Compound	Space group	System	Theory	Remark	Result
AgReS4	No. 227	-	GGA-PBE	doubtful	effective mass of electrons 2.04 mₑ
SnGeCO	No. 160	lattice fixed to that of PbGeCO	GGA-PBEsol	-	nearest-neighbor distance averaged over all atoms 2.105 Å; mean distance d_avg of the 4 nearest atoms from the Sn site 2.245 Å